| formula | system | theory | remark | result |
|---|---|---|---|---|
| bare Ru(0001) | Mo atom (bonded to 5 Cl, and to 3 Ru of the surface) of intact adsorbed MoCl5, coverage 0.99 per nm² | PBEsol ΔSCF on r2SCAN+rVV10 geometries | not checked against measurements; about the mean of a spin-split line; less sure for a transition metal in a compound | core-level Mo 3d5/2 binding-energy shift (relative to Mo bonded to 6 C in gaseous hexacarbonylmolybdenum, after adding the adsorbate-free surface's work function) -1.29 eV |
| α-cristobalite SiO2(101) with 4.9 Q³ silanols/nm² | Mo atom (in C8H19MoN2O; bonded to 2 N and O, and to O of the surface) of the adsorbed product of the step O-Mo(NtBu)2(NMe2)* + H2O → O-Mo(NtBu)2(OH)* + HNMe2 (earlier: Mo(NtBu)2(NMe2)2 binds at O-H and loses NMe2 as HNMe2), adsorption density 0.61 nm⁻² | PBEsol ΔSCF on r2SCAN+rVV10 geometries | not checked against measurements; the product may have lower forms; less sure for a transition metal in a compound | core-level Mo 3d5/2 binding-energy shift (relative to Mo bonded to 4 N in gaseous Mo(NtBu)2(NMe2)2) 1.56 eV |